Calculated properties

Compound	Symmetry	Case	Functional	Remark	Result	measured
CuAlCl2Br2	Cm	-1% uniaxial strain along [010]	PET-OMat-S+D3(BJ) (machine-learned potential)	-	V/N 22.9 Å³/atom	-
tetragonal NbP (niobium monophosphide)	I4_1md, tetragonal	+1.5% uniaxial strain parallel to [001]	PET-MAD-S 1.6 (machine-learned potential)	-	strain energy per atom 1.992 meV/atom; uniaxial stress σ (positive in tension) 2.646 GPa	-
HfGeSi	C2/c	-	WC	-	V/N 16.7 Å³/atom	-
monoclinic Ga2AlInAsBi3	Cm, monoclinic	-	r2SCAN+SOC	doubtful	average DOS within approximately ±0.2 eV of the Fermi level 0.052 states/eV per atom	-
orthorhombic Zn3Cs2GeAs4	C222, orthorhombic	-	GGA-PBEsol	-	formation energy per atom -0.32 eV per atom	-
WReTe4	P-6m2	-	rev-vdW-DF2	-	theoretical density 9.500 g/cm3; mean nearest-neighbour distance 2.720 angstrom; a-axis lattice constant 3.594 angstrom; cell parameter along the c axis 13.76 angstrom; mean distance between the tellurium site and the 3 closest atoms 2.720 angstrom	-
monoclinic MoW2Si6	C2/m, monoclinic	under biaxial strain of -1% in the (001) plane	GGA-PBEsol	doubtful: the average over energy may be far from the value at the Fermi level itself, and can even change the other way	average DOS within approximately ±0.2 eV of the Fermi level 0.089 states/eV per atom	-
cubic NbTiBaKO6	F-43m, cubic	-	r2SCAN meta-GGA	-	a-axis lattice constant 7.995 angstrom; theoretical density 5.371 g/cm3; mean nearest-neighbour distance 2.161 angstrom	-
cubic NiRuSi	F-43m, cubic	-	GGA-PBEsol	-	softest optical mode frequency at q = 0 (negative if unstable) 222.5 1/cm	-
monoclinic AlGa2ScO6	Cm, monoclinic	-	GGA-PBEsol	-	average electron effective mass 0.34 mₑ	-
trigonal NbHf2	P-3m1, trigonal	under an applied pressure of 4 GPa	PW91	-	average DOS within approximately ±0.2 eV of the Fermi level 0.933 states/eV per atom	-
TiNbRu4Al2	P4/mmm	+2% biaxial strain in the (001) plane	GGA-PBEsol	-	average DOS within approximately ±0.2 eV of the Fermi level 0.625 states/eV per atom; strain energy per atom 13.57 meV/atom; mean biaxial stress (tension positive) 7.924 GPa	-
cadmium thiochromite thiospinel	-	NM calculation	GGA-PBEsol	-	a-axis lattice constant 9.933 angstrom; theoretical density 4.671 g/cm3; mean nearest-neighbour distance 2.347 angstrom	CdCr2S4 (spinel, Fd-3m): density 4.26 g/cm³ (X-ray); CdCr2S4 (spinel, Fd-3m): a = 10.21 Å
rhombohedral Hg7S4Se3	R3m, rhombohedral	-	TPSS	doubtful: it includes the strain energy of another functional's geometry	formation energy per atom -0.11 eV per atom	-
tetragonal HfFeBaO4	I4mm, tetragonal	-	GGA-PBEsol	-	average DOS within approximately ±0.2 eV of the Fermi level 0.293 states/eV per atom; spin polarization P close to the Fermi level -66.23 %; maximum spin magnetic moment on a single atom 2.226 μB	-
CdSO4	F-43m	at 1.5 GPa	r2SCAN+rVV10	-	average electron effective mass 0.56 mₑ	-
orthorhombic ordered Ba0.5Ca0.5Hf0.5Zr0.5O3	Pmmm, orthorhombic	under an applied pressure of 9 GPa	GGA-PBEsol	-	a-axis lattice constant 4.058 angstrom; b lattice parameter 5.744 angstrom; cell parameter along the c axis 5.750 angstrom; theoretical density 6.729 g/cm3; mean nearest-neighbour distance 2.191 angstrom; d_min(Hf–first shell) 2.023 angstrom	-
NbWO4	I-4m2	-	MS2	-	formation energy per atom -2.15 eV per atom	-
LaSb	Fm-3m	on the lattice of YSb	GGA-PBE	-	calculated bandgap 0.00 eV	unstrained LaSb (NaCl type, Fm-3m): band gap 0 eV (a metal, no gap)
Cd2PI	-	freestanding sheet, lattice fixed to that of Cd2AsI	HSE06 hybrid DFT	doubtful	electron affinity (EA) 3.57 eV	-
orthorhombic GaBAsSb	Pmm2, orthorhombic	-	r2SCAN meta-GGA	-	theoretical density 5.598 g/cm3; mean nearest-neighbour distance 2.294 angstrom; a-axis lattice constant 3.811 angstrom; b lattice parameter 3.854 angstrom; cell parameter along the c axis 5.599 angstrom; mean distance between the gallium site and the 4 closest atoms 2.491 angstrom	-
trigonal LaCaNaCl6	P312, trigonal	-	GGA-PBE	-	hole effective mass (harmonic mean over directions) 1.701 mₑ; Hill shear modulus 10.66 GPa; E_Hill 27.91 GPa; elastic stiffness c11 37.13 GPa; elastic stiffness c12 18.78 GPa	-
orthorhombic Al4AgAu	Cccm, orthorhombic	-	GGA-PBE	-	average DOS within approximately ±0.4 eV of the Fermi level 0.336 states/eV per atom	-
monoclinic Ni2PdFe3	C2/m, monoclinic	under biaxial strain of +2% in the (001) plane	DFT-LDA	-	magnetic moment 1.55 μB/atom	-